Simulation summary

HSE06+D3 gives YHBrI in P6<sub>3</sub>mc (-2% [0001] uniaxial strain) (remark: without LO-TO splitting) a highest zone-center phonon of 1018 cm-1.

r2SCAN gives BeZn<sub>4</sub>S<sub>3</sub>Te<sub>2</sub> in R3m (-1% biaxial strain parallel to (10-10)) a lowest optical phonon at the zone centre (negative if imaginary) of 34.33 cm⁻¹.

LDA predicts that Ga<sub>4</sub>AlP<sub>2</sub>As<sub>3</sub> in R3m has an electron effective mass of 0.06 m_e.

PBEsol+DMFT gives Ti6PdPt in Pm-3 a largest lasting moment of a d shell in the paramagnet of 0.227 μB, a largest instantaneous moment of a d shell of 1.655 μB and a mass enhancement of the quasiparticles of 1.225.

PBEsol gives TaNbMo<sub>2</sub> in C2/m a volume of 16 Å³/atom.

PBEsol predicts that HfGeTe in P4/nmm (on the lattice of HfGeSe) has a calculated band gap of 0.0 eV.

PET-OMAD-S (machine-learned potential) gives HfZrZnIn in I4/mmm a shear modulus (Hill average) of 46.65 GPa, a Young's modulus (Hill average) of 121.5 GPa, a highest zone-centre vibration of the computed cell of 206.3 cm⁻¹, an energy of mixing from Zr2ZnIn and Hf2ZnIn in the P4/mmm structure of -2.524 meV/atom, a Poisson's ratio (Hill average) of 0.302 and a longitudinal speed of sound in a polycrystal of 4.125 km/s.

optPBE-vdW gives Ga<sub>3</sub>AlP<sub>2</sub>Sb<sub>2</sub> in Pmm2 an elastic Debye temperature of 319.0 K.